DFT results

When NaLi2BN2 in I4mm, no. 107 is calculated with r2SCAN, the ε_inf is 3.22, the min. optical phonon freq. is 27 cm-1 and the max. Gamma-point phonon frequency (incl. LO/TO splitting) is 1829 cm-1.

When TaCN3 in R-3c is calculated with HSE06, the ε_inf is 9.55, the lowest zone-centre optical mode frequency is -171 cm-1 and the max. Gamma-point phonon frequency (incl. LO/TO splitting) is 1408 cm-1.

We ran r2SCAN on BAsO4 in P-43n, no. 218 and found that its ε_inf is 2.44, its min. optical phonon freq. is 114 cm-1, its max. Gamma-point phonon frequency (incl. LO/TO splitting) is 1105 cm-1 and its Reststrahlen band width (Re ε < 0) within 770–1250 cm⁻¹ is 184 cm-1.

When tetragonal LaOCl in P4/nmm, no. 129 is calculated with r2SCAN, the ε_inf is 4.04, the lowest zone-centre optical mode frequency is 115 cm-1, the max. Gamma-point phonon frequency (incl. LO/TO splitting) is 535 cm-1 and the lowest principal static relative permittivity is 11.08.